Crystal, Space group, System, Functional, Remark, Ionization energy [eV]
ordered MgS₀.₅Te₀.₅, R3m, "(112̄0) face, 10.6 Å film", DFT (PBEsol), -, 5.57
InGaAlP3, Cmc21, "(110) surface, 7.7 Å film", r2SCAN+D3(BJ), -, 5.76
Sc2Sb2Se3Te3, -, sheet, DFT (r2SCAN), doubtful, 5.11
TeSe₅, C2, "(100) face, 21.1 Å film", DFT (PBEsol), -, 5.48